First-principles data

NaAlSi (space group P4/nmm), r2SCAN structure
functional: HSE06 + Boltzmann transport with a constant mean free path
remark: the same calculation in r2SCAN missed its lab check; a component's sign depends on the scattering that is assumed; so anisotropic that a polycrystal's value can lie far from the mean
ordinary weak-field Hall coefficient at 295 K (negative if electron-like) (field along a): 302 ×10⁻¹⁰ m³/C
ordinary weak-field Hall coefficient at 295 K (negative if electron-like) (field along c): -7.27 ×10⁻¹⁰ m³/C
ordinary weak-field Hall coefficient at 295 K (negative if electron-like) (averaged over directions): 199 ×10⁻¹⁰ m³/C

low-density amorphous structure of InGaZnO$_{4}$ at 5.53 grams per cubic centimetre, In atom (with a share of the trapped electrons; neighbours O at 2.13, 2.14 and 2.53 Å; nearest metal Ga at 2.77 Å; 3.12 Å from the defect) at interstitial H (charge -1; as a hydroxyl; nearest metals Ga at 2.4 Å, Zn at 2.5 Å, In at 3.1 Å, Ga at 3.4 Å and Zn at 3.6 Å)
functional: LAK ΔSCF on r²SCAN geometries
remark: not checked against measurements; a learned potential made the glass; metals trap two of the electrons, and in HSE06 such forms are almost never as stable as charge +1; includes a lasting rearrangement of the glass; without the cell's charged background, about 0.2 eV higher per unit of positive charge
core-level In 3d binding-energy shift (relative to its element's mean in the defect-free film): -0.11 eV

Si$_{3}$N$_{4}$ with an amorphous structure, reaction Si-N + H2S → Si-SH + H-N of one molecule with one Si-N bond, at one typical 1.65 Å bond of the attacked SiN4 unit, leaving N shared by 2 Si with a bond angle of 129°, molecule adjacent prior to reaction
functional: r²SCAN+rVV10
remark: a learned potential made the glass
distance from the attacked Si to the leaving N: 1.64 Å
distance from the attacked Si to the molecule's S: 3.20 Å
distance from the molecule's S to the transferred H: 1.32 Å
distance from the leaving N to the transferred H: 3.96 Å

reaction Zr(CH3)(Cp)* → Zr(CH3)* + (Cp)* on Si-terminated ZrSi2(021) (axes c < a < b)
functional: rev-vdW-DF2
remark: this method puts whole depositions too far uphill
reaction energy (each species adsorbed separately): 1.24 eV